Calculations on Eu1 Te1 (Pm-3m, no. 221) with r2SCAN+rVV10 yield a Eu 5d contribution to N(EF) in states per eV per Eu atom of 0.078, a Eu 4f contribution to N(EF) in states per eV per Eu atom of 0.30, a Te 5s contribution to N(EF) in states per eV per Te atom of 0.002 and a Te 5p contribution to N(EF) in states per eV per Te atom of 0.057.
With r2SCAN+U+rVV10, we obtain for RbCuMnBr6 (C2) an E_hull of 83 meV/atom and a theoretical density of 3.90 g/cm³.
Calculations on ordered Na2Cd0.5Zn0.5Si2O6 (C2, no. 5) with r2SCAN shifted to the HSE06 gap yield a RI (long-wavelength limit) of 1.57, a clamped-ion dielectric permittivity ε(∞) of 2.47, a 589 nm refractive index of 1.58, a long-wavelength Δn of 0.006, a Δn(589 nm) of 0.006 and a Vd of 57.
With DFT (r2SCAN), we obtain for ScCuGa5 (P4/mmm) an enthalpy of formation of -0.3 eV atom⁻¹.
With DFT (r2SCAN), we obtain for HfTaNi4 (Imma) an atomic volume of 13 A^3/atom.
Calculations on C6H18MnN4Se3Sn (P-1, no. 2) with hybrid DFT (HSE06) yield a calculated energy band gap of 2.5 eV.
With DFT (r2SCAN), we obtain for Ti1 Zn15 (P-6m2, no. 187) an atomic volume of 14 A^3/atom.
With DFT (r2SCAN), we obtain for Ni3 Ti4 Zn2 (C2/m, no. 12) a resistivity–mean free path product along the worst axis of 18.9 ×10⁻¹⁶ Ω m² and a transport spin polarization of 8 %.
Calculations on ordered In0.1875Ga0.75Al0.0625 (P4/mmm, no. 123) with DFT (r2SCAN) yield an interband contribution to ε2 at 0.5 eV of 265, an interband contribution to ε2 at 0.75 eV of 142, an interband contribution to ε2 at 1 eV of 90, an interband contribution to ε2 at 1.25 eV of 65, an interband contribution to ε2 at 1.5 eV of 49 and an interband contribution to ε2 at 2 eV of 22.
With DFT (r2SCAN), we obtain for Fe6 Si1 V1 (P4/mmm, no. 123) a CIE 1976 lightness of 81, a CIELAB a* (+ red, − green) of -1, a CIE 1976 b* coordinate of 1 and a chroma in the CIE L*a*b* colour space of 1.
With DFT (r2SCAN), we obtain for Ru5 Sc6 Si1 (Cmmm, no. 65) a Vzz at the Si nucleus of -0.11 ×10²¹ V/m² and an EFG asymmetry parameter η at the Si site of 0.21.
With DFT (r2SCAN), we obtain for Al4 Cu1 Ga1 Se8 (P-42m, no. 111) a shear elastic modulus of 26.8 GPa, a Young's modulus (Y) of 67.2 GPa, a Poisson's ratio σ of 0.25, a theoretical density of 4.34 g/cm³, a bulk modulus of elasticity of 45.2 GPa and an A^U of 0.93.
With DFT (r2SCAN), we obtain for B4 Cs1 H16 Lu1 (I4_1/a, no. 88) a mean Cs Bader volume of 41.1 Å^3, a mean Lu Bader volume of 12.8 Å^3, a mean B Bader volume of 4.0 Å^3 and a mean H Bader volume of 10.9 Å^3.
Calculations on Cl6 Cs1 In2 La1 (R3, no. 146) with hybrid DFT (HSE06) yield a calculated smallest direct band-gap energy Eg,dir of 4.40 eV and a calculated energy gap including spin-orbit interaction of 4.18 eV.
Calculations on N4 O9 Ra3 Si6 (P3, no. 143) with DFT (r2SCAN) yield a Si 3p electron count per atom (filled states) of 1.0, a Si 3p-band center vs. VBM (occupied states) of -4.67 eV, an O 2p electron count per atom (filled states) of 5.2, an O 2p-band center vs. VBM (occupied states) of -2.66 eV, a N 2p electron count per atom (filled states) of 4.6 and a N 2p-band center vs. VBM (occupied states) of -3.41 eV.
With DFT (r2SCAN), we obtain for Heusler LuNi2Sn (Fm-3m, no. 225) a DOS at the Fermi level (SOC included) of 0.59 per eV per atom.